Simulation summary

crystal & space group & system & method & calculated Eg^dir [eV] & experiment \\
\hline
ordered Ge0.25Si0.75O2 & #47 & pressure: 5 GPa & HSE06@PBE & 6.241 & - \\
GeSi2 & #156 & - & PBEsol & 0.540 & - \\
MgGeC2N4 & #12 & - & HSE06@PBE & 2.248 & - \\
PbGeSi2O8 & #5 & - & PBEsol & 1.969 & - \\
zinc-blende InP & F-43m & +3% biaxial strain in the (001) plane, other dimensions held & PBEsol0 & 1.465 & unstrained InP (cubic, F-43m): band gap = 1.34 eV (293 K) \\
Ta2NbVO10 & #6 & - & GLLB-SC & 3.013 & - \\
MgGe2O5 & #2 & - & PBEsol & 2.688 & - \\
YAl4N5 & #166 & - & r2SCAN & 1.681 & - \\